Simulation summary

| Crystal | Symmetry | Case | Method | Directional harmonic mean hole mass ⟨1/mh*⟩⁻¹ [m0] |
|---|---|---|---|---|
| CAuClSe | Cmcm | -1.5% biaxial strain parallel to (010), zero out-of-plane strain | r2SCAN+rVV10 | 1.173 |